Calculated properties

ZrCr5MoP4 in No. 38 by PBEsol (remark: doubtful: the cell and its end members may not have kept one structure) → mixing energy relative to ZrCr6P4 and ZrMo6P4 in the P-6m2 structure -3.330 meV/atom